Calculations on a tin atom occupying a gallium lattice site (site 3 of 3) in Sr2IrPt3Ga4 in C222, no. 21 (1/12 substitution) with r²SCAN yield a mean density of states in a window of roughly ±0.4 eV centred on E_F of 0.431 states/eV per atom. With r2SCAN+SOC, we obtain for substitutional nickel in rhombohedral Bi (1/32 substitution) a mean density of states in a window of roughly ±0.4 eV centred on E_F of 0.370 states/eV per atom. Calculations on a neutral missing titanium atom (site 2 of 3) in ordered Hf0.5Ti2.5N2 in P-1, no. 2 (30-atom supercell) with r2SCAN+SOC yield a mean density of states in a window of roughly ±0.4 eV centred on E_F of 0.525 states/eV per atom. With HISS, we obtain for a two-dimensional (2D) nanosheet of Hf2Zr2S5Te3 a mean density of states in a window of roughly ±0.4 eV centred on E_F of 0.079 states/eV per atom. With r²SCAN, we obtain for a fluorine atom occupying a sulfur lattice site (site 1 of 2) in TaS2 in R-3m, no. 166 (1/16 substitution) a mean density of states in a window of roughly ±0.4 eV centred on E_F of 0.450 states/eV per atom. With GGA-PBEsol, we obtain for LaPt2Ga in Pnma, no. 62 a mean density of states in a window of roughly ±0.4 eV centred on E_F of 0.508 states/eV per atom. Calculations on Hf6NiPd5Ga6 in P3 (far pair) with GGA-PBEsol yield a mean density of states in a window of roughly ±0.4 eV centred on E_F of 0.433 states/eV per atom and a defect–defect interaction energy (negative if attractive) of 0.003 eV. Calculations on TiMoSiC3 in P3m1, no. 156 with HSE yield a mean density of states in a window of roughly ±0.4 eV centred on E_F of 0.169 states/eV per atom. Calculations on a hafnium atom occupying a scandium lattice site (3-fold site) in Sc3P in Pnma, no. 62 (1/24 substitution) with r²SCAN yield a mean density of states in a window of roughly ±0.4 eV centred on E_F of 0.886 states/eV per atom. With SOGGA, we obtain for a gallium atom occupying a boron lattice site in YRh3B2 in P6/mmm, no. 191 (1/12 substitution) a mean density of states in a window of roughly ±0.4 eV centred on E_F of 0.384 states/eV per atom. Calculations on Br substituting for C (site 1 of 2) in W2C in P-31m (1 in 9) with GGA-PBEsol yield a mean density of states in a window of roughly ±0.4 eV centred on E_F of 0.547 states/eV per atom. With GGA-PBEsol, we obtain for In3NPSb in Cm, no. 8 a mean density of states in a window of roughly ±0.4 eV centred on E_F of 0.190 states/eV per atom. With r²SCAN, we obtain for PtPdNi6 in P4/mmm, no. 123 a mean density of states in a window of roughly ±0.4 eV centred on E_F of 1.148 states/eV per atom, a degree of spin polarisation around E_F of -74.05 % and a maximum spin magnetic moment on a single atom of 0.904 Bohr magnetons. With v2-sregTM, we obtain for Zr3AlC in Cmcm, no. 63 a mean density of states in a window of roughly ±0.4 eV centred on E_F of 0.690 states/eV per atom. Calculations on a copper atom occupying an indium lattice site in D019 Ti3In (16.7% Cu doping) with HSE12s yield a mean density of states in a window of roughly ±0.4 eV centred on E_F of 0.865 states/eV per atom. With HSE, we obtain for a lead atom occupying a magnesium lattice site (4-fold site) in Mg9Si5 in P63/m, no. 176 (1/18 substitution) a mean density of states in a window of roughly ±0.4 eV centred on E_F of 0.106 states/eV per atom. With r2SCAN+D3(BJ), we obtain for a neutral missing gallium atom (site 1 of 3) in Ca2Pt3CuGa4 in P-4m2, no. 115 (30-atom supercell) a mean density of states in a window of roughly ±0.4 eV centred on E_F of 0.442 states/eV per atom. With r2SCAN+rVV10, we obtain for Mn substituting for Zn in Zn2AlTe4 in P-42m (1 in 8) a mean density of states in a window of roughly ±0.4 eV centred on E_F of 0.468 states/eV per atom, a degree of spin polarisation around E_F of 18.20 %, a net spin magnetic moment per cell of 2.523 Bohr magnetons and a maximum spin magnetic moment on a single atom of 4.162 Bohr magnetons. With r²SCAN, we obtain for Mg substituting for Pd in PdAl in P213 (6.25% Mg) a mean density of states in a window of roughly ±0.4 eV centred on E_F of 0.173 states/eV per atom. With GGA-PBEsol, we obtain for a neutral Rh-on-Si antisite in Y2Rh3Si in R-3m (24-atom cell) a mean density of states in a window of roughly ±0.4 eV centred on E_F of 0.564 states/eV per atom. With HSE, we obtain for a tantalum atom occupying an indium lattice site in PtIn2 in Fm-3m, no. 225 (1/16 substitution) a mean density of states in a window of roughly ±0.4 eV centred on E_F of 0.416 states/eV per atom. With LDA, we obtain for Fe13Ge3 in Pm-3m, no. 221 a mean density of states in a window of roughly ±0.4 eV centred on E_F of 1.087 states/eV per atom, a degree of spin polarisation around E_F of 10.27 % and a maximum spin magnetic moment on a single atom of 2.349 Bohr magnetons. Calculations on Nb8V in C2/m, no. 12 with GGA-PBEsol yield a mean density of states in a window of roughly ±0.4 eV centred on E_F of 1.393 states/eV per atom. Calculations on a neutral O interstitial in La2Au3AgSi4 in P-4m2 (30-atom cell) with HSE yield a mean density of states in a window of roughly ±0.4 eV centred on E_F of 0.264 states/eV per atom. Calculations on a neutral missing indium atom (site 1 of 2) in Pd12In3Sn in P4/mmm, no. 123 (32-atom supercell) with optB88-vdW yield a mean density of states in a window of roughly ±0.4 eV centred on E_F of 0.792 states/eV per atom. With rev-vdW-DF2, we obtain for Pd5Au7 in C2/m, no. 12 a mean density of states in a window of roughly ±0.4 eV centred on E_F of 0.721 states/eV per atom. With r²SCAN, we obtain for a lead atom occupying a barium lattice site in BaCaCuO3 in P-1, no. 2 (1/6 substitution) a mean density of states in a window of roughly ±0.4 eV centred on E_F of 0.127 states/eV per atom. Calculations on ScPtCuSn in F-43m, no. 216 with r²SCAN yield a mean density of states in a window of roughly ±0.4 eV centred on E_F of 0.318 states/eV per atom. With OFR2, we obtain for Mg4NiZn in Fmmm, no. 69 a mean density of states in a window of roughly ±0.4 eV centred on E_F of 0.415 states/eV per atom. Calculations on Ni5Cu6 in C2/m, no. 12 with MS-PBEl yield a mean density of states in a window of roughly ±0.4 eV centred on E_F of 1.132 states/eV per atom. With r2SCAN+rVV10, we obtain for Pd substituting for Hf in Hf2Ge in I4/mcm (1 in 16) a mean density of states in a window of roughly ±0.4 eV centred on E_F of 0.511 states/eV per atom. Calculations on a mercury atom occupying an indium lattice site (site 3 of 5) in In5N3P2 in Cm, no. 8 (1/15 substitution) with AM05 yield a mean density of states in a window of roughly ±0.4 eV centred on E_F of 0.128 states/eV per atom.